Computed values

1. ScInIrO6 in P-31c, at 600 K: DFT (r2SCAN) size of cubic forces relative to harmonic forces in per cent for classical thermal motion 21, percentage share of four-phonon interactions in the scattering of heat-conducting phonons 9, 100 × κC/(κP + κC) 10
2. triclinic IrP2O7 in P-1, at 300 K: DFT (r2SCAN) size of cubic forces relative to harmonic forces in per cent for classical thermal motion 13, percentage share of four-phonon interactions in the scattering of heat-conducting phonons 19, 100 × κC/(κP + κC) 4
3. monoclinic FePO4·H2O in C2/c, at 600 K: r²SCAN+U size of cubic forces relative to harmonic forces in per cent for classical thermal motion 21, percentage share of four-phonon interactions in the scattering of heat-conducting phonons 26, 100 × κC/(κP + κC) 26
4. tetragonal TaCuAg2Te4 in P-42m, at 600 K: r²SCAN+rVV10 size of cubic forces relative to harmonic forces in per cent for classical thermal motion 29, percentage share of four-phonon interactions in the scattering of heat-conducting phonons 27, 100 × κC/(κP + κC) 5
5. rhombohedral Ga2CaAs2 in R-3m, at 600 K: DFT (r2SCAN) size of cubic forces relative to harmonic forces in per cent for classical thermal motion 27, percentage share of four-phonon interactions in the scattering of heat-conducting phonons 12, 100 × κC/(κP + κC) 5
6. PbAl2O4 in Ama2, at 300 K: DFT (r2SCAN) size of cubic forces relative to harmonic forces in per cent for classical thermal motion 15, percentage share of four-phonon interactions in the scattering of heat-conducting phonons 22, 100 × κC/(κP + κC) 16
7. D022 Ni3Ta, at 600 K: DFT (r2SCAN) size of cubic forces relative to harmonic forces in per cent for classical thermal motion 18, percentage share of four-phonon interactions in the scattering of heat-conducting phonons 11, 100 × κC/(κP + κC) 2
8. NbV3O8 in Cm, at 300 K: r²SCAN+U size of cubic forces relative to harmonic forces in per cent for classical thermal motion 16, percentage share of four-phonon interactions in the scattering of heat-conducting phonons 7, 100 × κC/(κP + κC) 6
9. orthorhombic GaSrAs in Pnma, at 600 K: r²SCAN+rVV10 size of cubic forces relative to harmonic forces in per cent for classical thermal motion 30, percentage share of four-phonon interactions in the scattering of heat-conducting phonons 10, 100 × κC/(κP + κC) 12
10. rhombohedral V3GaCoSe8 in R3m, at 300 K: DFT (r2SCAN) size of cubic forces relative to harmonic forces in per cent for classical thermal motion 17, percentage share of four-phonon interactions in the scattering of heat-conducting phonons 3, 100 × κC/(κP + κC) 2
11. rhombohedral GaCuF6 in R-3, at 600 K: DFT (r2SCAN) size of cubic forces relative to harmonic forces in per cent for classical thermal motion 27, percentage share of four-phonon interactions in the scattering of heat-conducting phonons 11, 100 × κC/(κP + κC) 9
12. triclinic Al2BaGeS6 in P1, at 600 K: DFT (r2SCAN) size of cubic forces relative to harmonic forces in per cent for classical thermal motion 23, percentage share of four-phonon interactions in the scattering of heat-conducting phonons 25, 100 × κC/(κP + κC) 36
13. wurtzite-stannite HgCu2GeS4 in Pmn2_1, at 300 K: DFT (r2SCAN) size of cubic forces relative to harmonic forces in per cent for classical thermal motion 23, percentage share of four-phonon interactions in the scattering of heat-conducting phonons 22, 100 × κC/(κP + κC) 8
14. Sr2MnTiO6 in Fm-3m, at 300 K: r²SCAN+U size of cubic forces relative to harmonic forces in per cent for classical thermal motion 14, percentage share of four-phonon interactions in the scattering of heat-conducting phonons 13, 100 × κC/(κP + κC) 7
15. cubic Si3As4 in P-43m, at 600 K: DFT (r2SCAN) size of cubic forces relative to harmonic forces in per cent for classical thermal motion 22, percentage share of four-phonon interactions in the scattering of heat-conducting phonons 10, 100 × κC/(κP + κC) 2
16. orthorhombic Mg2Ba2B2TeO10 in Cmce, at 600 K: DFT (r2SCAN) size of cubic forces relative to harmonic forces in per cent for classical thermal motion 20, percentage share of four-phonon interactions in the scattering of heat-conducting phonons 29, 100 × κC/(κP + κC) 32
17. MgAgAs-type SnAuEr, at 600 K: DFT (r2SCAN) size of cubic forces relative to harmonic forces in per cent for classical thermal motion 23, percentage share of four-phonon interactions in the scattering of heat-conducting phonons 12, 100 × κC/(κP + κC) 2
18. Cu2AlBSe4 in I-4, at 300 K: DFT (r2SCAN) size of cubic forces relative to harmonic forces in per cent for classical thermal motion 18, percentage share of four-phonon interactions in the scattering of heat-conducting phonons 9, 100 × κC/(κP + κC) 3
19. orthorhombic AlNaP2S6 in Fdd2, at 600 K: DFT (r2SCAN) size of cubic forces relative to harmonic forces in per cent for classical thermal motion 22, percentage share of four-phonon interactions in the scattering of heat-conducting phonons 14, 100 × κC/(κP + κC) 32
20. tetragonal Ni2TiMgSb2 in I-42d, at 600 K: DFT (r2SCAN) size of cubic forces relative to harmonic forces in per cent for classical thermal motion 21, percentage share of four-phonon interactions in the scattering of heat-conducting phonons 6, 100 × κC/(κP + κC) 6
21. tetragonal CdBeGe2P4 in I-4, at 300 K: DFT (r2SCAN) size of cubic forces relative to harmonic forces in per cent for classical thermal motion 16, percentage share of four-phonon interactions in the scattering of heat-conducting phonons 7, 100 × κC/(κP + κC) 0.00
22. triclinic BiVO5P in P-1, at 300 K: r²SCAN+U size of cubic forces relative to harmonic forces in per cent for classical thermal motion 14, percentage share of four-phonon interactions in the scattering of heat-conducting phonons 7, 100 × κC/(κP + κC) 4
23. cubic ZnMg31O32 in Pm-3m, at 600 K: DFT (r2SCAN) size of cubic forces relative to harmonic forces in per cent for classical thermal motion 17, percentage share of four-phonon interactions in the scattering of heat-conducting phonons 12
24. KCuNpS3 in Cmcm, at 300 K: DFT (r2SCAN) size of cubic forces relative to harmonic forces in per cent for classical thermal motion 22, percentage share of four-phonon interactions in the scattering of heat-conducting phonons 17, 100 × κC/(κP + κC) 4